{"compound": "La3Mg2Ag", "space_group": "P4/mmm", "method": "DFT (r2SCAN)", "mean Bader basin volume (La) [Å³]": 30.2, "mean Bader basin volume (Mg) [Å³]": 28.8, "mean Bader basin volume (Ag) [Å³]": 32.9}
{"compound": "Ti8CoAl2", "space_group": "Immm", "method": "DFT (r2SCAN)", "mean Bader basin volume (Ti) [Å³]": 14.0, "mean Bader basin volume (Co) [Å³]": 22.4, "mean Bader basin volume (Al) [Å³]": 23.0}
{"compound": "Ca11InSb9", "space_group": "Iba2", "method": "r²SCAN+rVV10", "mean Bader basin volume (Ca) [Å³]": 15.4, "mean Bader basin volume (In) [Å³]": 26.0, "mean Bader basin volume (Sb) [Å³]": 47.1}
{"compound": "CaCuGa2", "space_group": "Cmcm", "method": "DFT (r2SCAN)", "mean Bader basin volume (Ca) [Å³]": 13.9, "mean Bader basin volume (Cu) [Å³]": 17.1, "mean Bader basin volume (Ga) [Å³]": 21.4}
{"compound": "Fe2Co3Pt3", "space_group": "Pmmm", "method": "DFT (r2SCAN)", "mean Bader basin volume (Fe) [Å³]": 10.0, "mean Bader basin volume (Co) [Å³]": 10.7, "mean Bader basin volume (Pt) [Å³]": 17.5}
{"compound": "HgMnF6", "space_group": "R-3", "method": "r²SCAN+U", "mean Bader basin volume (Hg) [Å³]": 17.8, "mean Bader basin volume (Mn) [Å³]": 6.2, "mean Bader basin volume (F) [Å³]": 13.7}
{"compound": "SrAuScSe3", "space_group": "P21/m", "method": "DFT (r2SCAN)", "mean Bader basin volume (Sr) [Å³]": 19.0, "mean Bader basin volume (Au) [Å³]": 22.0, "mean Bader basin volume (Sc) [Å³]": 10.8, "mean Bader basin volume (Se) [Å³]": 31.1}
{"compound": "TlCa2ScBr8", "space_group": "P2/m", "method": "r²SCAN+rVV10", "mean Bader basin volume (Tl) [Å³]": 30.5, "mean Bader basin volume (Ca) [Å³]": 14.3, "mean Bader basin volume (Sc) [Å³]": 10.6, "mean Bader basin volume (Br) [Å³]": 39.5}